Computed values

Formula  Symmetry  System  Method  Result
NbV2O7  Pa-3, #205  (100) surface, top layer O, then V  r2SCAN meta-GGA  outer atoms move out from slab middle (O) -0.19 Å
Cs3SbO3  P213, #198  (100) surface, top layer 2 Cs, then O  r2SCAN+rVV10  outer atoms move out from slab middle (Cs) -0.01 Å
hafnium tungstate (HfW2O8)  P-3m1, #164  (0001) surface, top layer O, then W  r2SCAN+rVV10  outer atoms move out from slab middle (O) 0.02 Å
Sr3Si2As4  C2/c, #15  (11-1) surface, top layer SrAs, then Sr  r2SCAN+rVV10  outer atoms move out from slab middle (As) 0.04 Å; outer atoms move out from slab middle (Sr) 0.31 Å
BaMnPF  P4/nmm, #129  (101) surface, top layer P, then MnF  r2SCAN meta-GGA  outer atoms move out from slab middle (P) -0.18 Å
PdAuZn2  P4/mmm  (100) surface, ending in half a plane of Zn over PdAu  r2SCAN meta-GGA  outer atoms move out from slab middle (Zn) -0.33 Å
Sc2CrC3  Pbam, #55  (100) surface, top layer Sc (out of ScC), then Cr, C, C (out of ScC), C, 2 Sc, C and ScC  r2SCAN meta-GGA  outer atoms move out from slab middle (Sc) -0.26 Å
BaAgP3O9  P212121, #19  (011) surface, top layer BaO, then O  r2SCAN meta-GGA  outer atoms move out from slab middle (O) -0.07 Å; outer atoms move out from slab middle (Ba) -0.23 Å
platinum manganese (MnPt)  P4/mmm, #123  (001) surface, top layer half a layer of Mn, then Pt  r2SCAN meta-GGA  outer atoms move out from slab middle (Mn) -0.26 Å
BaPd4B  Pnma, #62  (100) surface, top layer Pd, then PdB  r2SCAN meta-GGA  outer atoms move out from slab middle (Pd) -0.04 Å
Ca2(C2O4)Cl2·2H2O  C2/m, #12  (110) surface, top layer Ca, then OH  r2SCAN meta-GGA  outer atoms move out from slab middle (Ca) -0.29 Å
MnSn(BO3)2  R-3, #148  (10-14) surface, top layer O, then O and MnSnB2O2  r2SCAN+U  outer atoms move out from slab middle (O) -0.10 Å
Ba4BiO6  R-3c, #167  (11-20) surface, top layer half a layer of Ba2Bi2, then 2 O  r2SCAN meta-GGA  outer atoms move out from slab middle (Bi) -0.11 Å; outer atoms move out from slab middle (Ba) 0.09 Å
škáchaite (CaCo(CO3)2)  -  (10-14) surface, top layer O, then O and C  r2SCAN+U  outer atoms move out from slab middle (O) -0.12 Å
Ca3AgAl3Ge2  P-62m, #189  (10-10) surface, top layer Ca, then Ge  r2SCAN meta-GGA  outer atoms move out from slab middle (Ca) -0.03 Å
AgNiF3  Cmcm, #63  (010) surface, top layer Ag, then 2 F  r2SCAN+U  outer atoms move out from slab middle (Ag) -0.33 Å
C30H28Co2N6O10  P-1  (001) surface, ending in N over 2 H  r2SCAN+rVV10  outer atoms move out from slab middle (N) 0.20 Å
half-Heusler titanium cobalt antimonide  F-43m, #216  (100) surface, top layer half a layer of Co, then TiSb  r2SCAN meta-GGA  outer atoms move out from slab middle (Co) -0.34 Å
NdMgGa  P-62m  (10-10) surface, ending in Nd over Ga  r2SCAN meta-GGA  outer atoms move out from slab middle (Nd) -0.13 Å
orthorhombic perovskite potassium niobate  -  (010) surface, top layer half a layer of O, then KNbO  r2SCAN meta-GGA  outer atoms move out from slab middle (O) -0.15 Å
Ca2Zr7O16  R-3, #148  (01-12) surface, top layer O, then O, O, Zr and Ca  r2SCAN meta-GGA  outer atoms move out from slab middle (O) -0.14 Å
beta-rhenium tetrachloride  -  (010) surface, top layer 2 Cl, then 2 Cl  r2SCAN+rVV10  outer atoms move out from slab middle (Cl) 0.06 Å
Np2Se5  P42/nmc, #137  (001) surface, top layer 2 Se, then Np  r2SCAN meta-GGA  outer atoms move out from slab middle (Se) 0.16 Å
DyRu2SiC  Cmcm  (100) surface, ending in DyRu2SiC over DyRu2SiC  r2SCAN meta-GGA  outer atoms move out from slab middle (Dy) -0.30 Å; outer atoms move out from slab middle (Ru) -0.02 Å; outer atoms move out from slab middle (Si) -0.01 Å; outer atoms move out from slab middle (C) 0.02 Å
MgRu2O6  P321, #150  (10-10) surface, top layer O, then 2 O and MgRu  r2SCAN meta-GGA  outer atoms move out from slab middle (O) 0.02 Å
Ba4Si3Br2  P21/c  (10-1) surface, ending in Ba over Ba and Br  r2SCAN+rVV10  outer atoms move out from slab middle (Ba) -0.21 Å
C3H12Li2N6O7S  C2/c  (11-1) surface, ending in H3O over Li  r2SCAN+rVV10  outer atoms move out from slab middle (O) -0.04 Å
MgTaCoIr  F-43m, #216  (110) surface, top layer MgTaCoIr, then MgTaCoIr  r2SCAN meta-GGA  outer atoms move out from slab middle (Mg) 0.36 Å; outer atoms move out from slab middle (Ta) -0.13 Å; outer atoms move out from slab middle (Ir) -0.13 Å; outer atoms move out from slab middle (Co) -0.15 Å
rock salt tin antimonide  -  (110) surface, top layer half a layer of SnSb, then SnSb  r2SCAN+rVV10  outer atoms move out from slab middle (Sn) -0.31 Å; outer atoms move out from slab middle (Sb) 0.07 Å
LiNO3  R-3c  (10-11) surface, ending in half a plane of LiO2 over NO  r2SCAN meta-GGA  outer atoms move out from slab middle (Li) -0.29 Å
CaAs2O6  P-31m  (10-10) surface, ending in 2 O over As  r2SCAN meta-GGA  outer atoms move out from slab middle (O) 0.32 Å
L12 Cu3Au  -  (111) surface, top layer Cu3Au, then Cu3Au  r2SCAN meta-GGA  outer atoms move out from slab middle (Au) 0.04 Å; outer atoms move out from slab middle (Cu) -0.06 Å